DFT results

According to RPA@r2SCAN, IrRu in C2/m has a ΔH_mix from the P63/mmc end members Ru and Ir of -77.04 meV/atom.